First-principles data

Crystal, Symmetry, Method, Result
PrTeBr, "P4/nmm, tetragonal", "PET-OMat, Reuss's bound at 300 K (on a structure that the potential relaxed and DFT didn't)", Reuss bulk modulus at 300 K by a learned potential 49 GPa
ScTi₃Fe₈Si₄, "Pm-3m, cubic", DFT (r2SCAN), theoretical band gap 0.00 eV